Calculated properties

## RbRhTe2 (R-3m, No. 166), on the lattice of KRhTe2
PBEsol0 results
computed lowest direct bandgap: 1.906 eV

## Pb3Sn3SeS5 (Cm, No. 8), +1.5% biaxial strain in the (100) plane
DFT-PBEsol results
computed lowest direct bandgap: 0.533 eV